Calculated properties

r2SCAN+rVV10 shifted to the HSE06 gap predicts that Rb2TbYS4 (space group P2/m) has a refractive index along c* at a wavelength of 589 nm of 2.17, an index of refraction for a-polarized light (589 nm) of 2.28 and a refractive index at 589 nm for light polarized along b of 2.28.
r2SCAN+rVV10 gives LiAgIn2Se4 (space group I-4) a bandgap pressure coefficient αP of 53.2 meV/GPa, a calculated dE_g/d ln V of -2.29 eV, a calculated slope of the minimum direct gap vs. ln(V/V0) of -2.29 eV and a hydrostatic bulk modulus of 43.1 GPa.
DFT (r2SCAN) gives PtRuNi₂ (space group #119) a paramagnetic Curie–Weiss temperature of 141 K.
r2SCAN+U predicts that UZnF₆ (space group #12) has a magnitude of the U spin magnetic moment with spin-orbit coupling of 1.57 μ_B and a net spin moment with SOC of 1.90 μB per formula unit.
DFT (r2SCAN) gives gamma-AlLiO₂ a B0 of 101 GPa.
r2SCAN shifted to the HSE06 gap+SOC gives K2Pa2O5F2 (space group I4/mmm) a RI (long-wavelength limit) of 1.73, an electronic contribution to the dielectric constant of 3.01, an index of refraction at 589 nm of 1.76, a long-wavelength birefringence of 0.076, a refractive-index anisotropy at 589 nm of 0.083 and an Abbe's number of 37.
DFT (r2SCAN) predicts that Al₂W (space group #181) has a formation energy per atom of 0.0 eV/atom.
DFT (r2SCAN) predicts that CuNi₂La (space group #166) has an average QTAIM atomic volume of La of 19.8 Å3, an average QTAIM atomic volume of Ni of 14.3 Å3 and an average QTAIM atomic volume of Cu of 13.6 Å3.
DFT (r2SCAN) predicts that PaY₂Li₃S₆ (space group #12) has a magnitude of the Pa spin magnetic moment with spin-orbit coupling of 0.90 μ_B.
DFT (r2SCAN) predicts that Ga₄CuMn₂ (space group #139) has a B0 of 93 GPa.
r2SCAN+U+rVV10 predicts that MnTl₆Cl₈ (space group #225) has a magnetic moment on the manganese atom of 4.53 μ_B.
DFT (r2SCAN) gives VYSi (space group #129) an yttrium electric field gradient (Vzz) of -2.48 ×10²¹ V/m², an electric field gradient asymmetry η at the yttrium nucleus of 0.00, a vanadium electric field gradient (Vzz) of 0.47 ×10²¹ V/m², an electric field gradient asymmetry η at the vanadium nucleus of 0.00, an absolute value of the nuclear quadrupole coupling constant of vanadium of 0.596 MHz and a max. NQR freq. (V) of 0.128 MHz.